First-principles data

Ni3Sn(100) surface [Pmmn] (10.5-Å-thick slab) was studied in r2SCAN meta-GGA (remark: doubtful), where its density of states within about 0.2 eV of the Fermi level equals 0.889 states/eV per atom.